First-principles data

formula	space group	functional	bulk elastic modulus [GPa]
ordered PbS<sub>0.25</sub>Se<sub>0.75</sub>	No. 123	r2SCAN meta-GGA	53